{"compound": "Sr2V(BO3)2", "space_group": "#166", "method": "r²SCAN+U", "avg. Bader vol. (Sr) [Å³]": 16.2, "avg. Bader vol. (V) [Å³]": 10.1, "avg. Bader vol. (B) [Å³]": 1.5, "avg. Bader vol. (O) [Å³]": 13.8}
{"compound": "Tl2CoCl2F2", "space_group": "#12", "method": "DFT-HSE06", "calculated smallest direct band-gap energy Eg,dir [eV]": 4.36, "calculated Eg^SOC [eV]": 4.19}
{"compound": "Cs2PaU3O12", "space_group": "R-3m", "method": "DFT-HSE06", "largest magnitude of the magnetisation integrated over one U-centred atomic sphere [μB]": 0.85}
{"compound": "RbKSnSe2S", "space_group": "#2", "method": "DFT-HSE06", "calculated smallest direct band-gap energy Eg,dir [eV]": 2.99, "calculated Eg^SOC [eV]": 2.86, "calculated direct band gap with SOC [eV]": 2.92}